Simulation summary

crystal; symmetry; system; theory; remark; result
Al(N(CH3)2)Cl_ads → Al(N(CH3)2)_ads + Cl_ads on Al3Ta(110) (Al termination); -; -; harmonic transition-state theory on r2SCAN+rVV10//rev-vdW-DF2; the same calculation in rev-vdW-DF2 missed its lab check on barriers; "log10 of the forward rate constant in s⁻¹ (200 °C) 3.3; log10 of the forward rate constant in s⁻¹ (300 °C) 4.9; log10 of the forward rate constant in s⁻¹ (400 °C) 6.0; log10 of the backward rate constant in s⁻¹ (300 °C, per site at unit coverages) 13.0"
α-quartz SiO2; P3_221, No. 154; interstitial Pt, charge +1, spin 1/2, about C2 symmetry, nucleus: Si with 4 O at 1.59 to 1.68 Å, 2.92 Å from the atom with the most spin, mean of 2 alike; hybrid DFT (HSE06); -; net spin on the atom (in its Voronoi cell) 0.001 electrons